rock salt lutetium monosulfide (Fm-3m), Ti_Lu, 1/16 substitution
functional: DFT-r2SCAN
density of states N(E) averaged over approximately EF ± 0.4 eV: 0.390 states/eV per atom
DOS spin polarization near EF: 3.25 %

In4P3N (P-43m), V_P⁰, 32 atoms/cell
functional: DFT-PBE
average outward movement of the atoms coordinating the defect site: -0.191 Å
max. displacement of host atoms: 0.236 Å

zinc-blende AlP (F-43m), (110) surface, 5.8 Å film
functional: PBEsol+D3
ionization energy: 5.5 eV

(11-20)-oriented SnSi5 surface (P3m1), film thickness: 6.0 Å, termination: H
functional: DFT-PBE
electron affinity: 3.4 eV